Q: What does PBEsol give for CoGaAl2 (space group #63)?
A: The bulk modulus K is 118 GPa.